Al2Se3 in Pmmn, no spin; r²SCAN+rVV10; calculated smallest direct band-gap energy Eg,dir: 1.90 eV [experiment: Al2Se3 (defect wurtzite, P63mc): band gap 3.1 eV (300 K)]